Computed values

According to ωB97M-V//ωB97X-D3(BJ), gaseous In(OH)(Me-amd)2 (name: bis(N,N'-dimethylacetamidinato)(hydroxo)indium) has a change in the cation's energy on relaxing from the neutral's geometry of -0.44 eV.